Simulation summary

EV93 predicts that a free-standing 2D crystal of VSe₂ (vanadium diselenide) has a largest spin moment on one atom of 1.007 μB.